amorphous SiO₂ with 4.1 OH/nm², reaction O-H* + AlMe2(OiPr) → O-AlMe2* + iPrOH (AlMe2(OiPr) = isopropoxodimethylaluminium) at a full inhibitor layer of acetic acid (bound by AcOH + OH* → C2H3O2* + H2O; 3.4 per nm²), 1.45 nm² cell, gas at 10 Pa; transition-state theory on HSE06-D3(BJ)//r2SCAN+rVV10 (remark: not checked against measurements; one patch of a glass that a learned potential made; the slab has a lower form; with estimated vibrations); Arrhenius activation energy Ea with the adsorbed state as initial state, T = 250 °C 1.00 eV; base-10 logarithm of the unimolecular rate constant from the adsorbed state in s⁻¹ at 250 °C 3.4; log10 of the backward rate constant (s⁻¹) at 250 °C 5.7; decadic logarithm of the reaction probability per incident molecule at 250 °C -4.1
complexation equilibrium [Ni(H₂O)₆]²⁺ + C₂H₃O₂⁻ ⇌ [Ni(C₂H₃O₂)(H₂O)₅]⁺ + H₂O in water, ligand, in any protonation state: acetate; ωB97M-V/C-PCM//B3LYP-D4 with no outer waters (remark: the same calculation in ωB97M-V/SMD missed its lab check); log10 of the association constant at 25 °C 13.4
LiC6 (P6/mmm), (10-10) top surface, current in that plane and perpendicular to [0001], single crystal with fully diffuse surfaces; r2SCAN + a Boltzmann size-effect model (remark: not checked against measurements; its bulk resistivity comes from a calculation that missed its lab check); resistivity of a 5 nm wide square wire at 295 K 16.4 μΩ-cm; resistivity of a 10 nm wide square wire at 295 K 9.48 μΩ-cm; resistivity of a 20 nm wide square wire at 295 K 5.91 μΩ-cm
amorphous InGaZnO4 of low density (5.53 g/cm³), In atom (bonded to 4 O; to 5 O without the defect; 2.42 Å from the defect) at an O vacancy (charge +2; the missing O was bonded to 1 In, 2 Ga and 1 Zn; nearest metals In at 2.4 Å, Ga at 2.5 Å, Zn at 2.5 Å, Ga at 2.7 Å and Ga at 3.3 Å); r2SCAN (remark: such values missed their lab check, which had only other elements; a learned potential made the glass); indium-115 quadrupolar coupling C_Q -294 MHz; asymmetry parameter η of the electric field gradient tensor 0.33
Pd_2/CH₃–Si(111) (one CH₃ on each top-layer Si atom), lowest form found, unreacted with the surface; r2SCAN+rVV10 (remark: this method missed its lab check; may include a change of the surface itself; an atom lies within the surface; includes the cost of raising sunken adatoms to the surface; a much lower form may have been missed; rests on an intact structure that is metastable against reacting with the surface; a lower structure may have been missed; the heaped form may be barely stable, or a saddle); island binding energy per atom with respect to well-separated adatoms (> 0 if bound) -1.65 eV; adatom detachment energy (one atom, final state an isolated adatom) -3.30 eV
gas-phase abstraction TiCpCl3 + SiH3 → TiCpCl2 + SiH3Cl; transition-state theory with Eckart tunneling on ωB97M-V//ωB97X-D3(BJ) (remark: not checked against measurements; overstated, as the saddle lies below the reactants); log₁₀ of the second-order rate constant (cm³ molecule⁻¹ s⁻¹) in the infinite-pressure limit at 100 °C -14.9; log₁₀ of the second-order rate constant (cm³ molecule⁻¹ s⁻¹) in the infinite-pressure limit at 200 °C -14.8; log₁₀ of the second-order rate constant (cm³ molecule⁻¹ s⁻¹) in the infinite-pressure limit at 300 °C -14.6; log₁₀ of the second-order rate constant (cm³ molecule⁻¹ s⁻¹) in the infinite-pressure limit at 400 °C -14.5
Mo(110)-(2×1) with 0.5 ML of O in threefold hollow sites, surface Mo atom (bonded to O and 10 Mo, and to N of the adsorbate; 1.1 Å below the adsorbate-free surface's top heavy atom) beside intact adsorbed benzotriazole, coverage 0.89 per nm²; r2SCAN ΔSCF on r2SCAN+rVV10 geometries (remark: its lab check passed, but had no case like this); BE(Mo 3d5/2) relative to the Fermi edge with single-line experimental calibration 228.04 eV; molybdenum 3d5/2 core-electron binding energy shift (ΔCEBE) from the same level in the substrate 0.14 eV; initial-state Mo 3d5/2 chemical shift referenced to the substrate signal 0.25 eV; final-state component of the Mo 3d5/2 CLS (referenced to the substrate line) -0.11 eV
Si3Ge (P-4m2) with Al on 12.5% of the Ge sites (1.5×10²¹ cm⁻³), ordered alloy, periodic array of neutral dopants, at the undoped r2SCAN lattice, no spin-orbit coupling; HSE06 on r2SCAN geometries (remark: not checked against measurements); depth of the Fermi level below the VBM (pristine host, same hole density, compensating jellium) 0.434 eV
SiH₃OCH(CH₂N(CH₃)₂)(CH₃) on Ni/Si-terminated NiSi(111); r2SCAN+rVV10//rev-vdW-DF2 (remark: the same calculation in rev-vdW-DF2 missed its lab check; some starts fell apart, so it may be short-lived); adsorption energy E_ads (negative = bound) -1.30 eV; formation energy w.r.t. CH₄(g), NH₃(g), H₂O(g), SiH₄(g) and H₂(g) 3.07 eV
octafluorocyclobutane adsorbed on fluorinated monoclinic HfO2(-111), with 18.3 F per nm², coverage 0.76 per nm², intact; r2SCAN+rVV10 (remark: not checked against measurements; the surface is metastable, as it has a lower form); adsorption energy (negative if bound) -0.50 eV
AlSb (aluminum antimonide) (#216), Ge_Sb at the ISF on the (111) plane, charge -1, relative to its site in the bulk on the polar fault's lower-energy side; PBEsol on rescaled r2SCAN geometries (VASP) (remark: not checked against measurements; uncertain by about 0.005 eV from the potential step across the fault); site energy at 0.5 Å from the fault center toward the anion face (hexagonal stacking) 0.031 eV; site energy at 3.1 Å from the fault center toward the cation face (hexagonal stacking) 0.021 eV; site energy at 4.0 Å from the fault center toward the anion face (cubic stacking) 0.010 eV
Pmmn Cu3Al(100) roughened by 0.5 monolayer of its own atoms on random lattice sites, mean of 2 samples, 92 Å² surface cell, with the a axis shorter than b; r2SCAN + Boltzmann transport (remark: this method missed its lab check on pure metals); degree of diffuse electron scattering, 1 - p (0 when purely specular) 0.694; Δρ·d per surface, thick-film limit, averaged over current directions 11.61 μΩ cm nm; thickness-normalised excess resistivity Δρ·d for one surface of a thick film, current in the [001] direction 10.93 μΩ cm nm; thickness-normalised excess resistivity Δρ·d for one surface of a thick film, current in the [010] direction 12.28 μΩ cm nm